Computed values

## SrSc2TiO6 (space group P-3m1)
rSCAN results
remark: doubtful: it includes the strain energy of another functional's geometry
ΔE_f: -3.33 eV/atom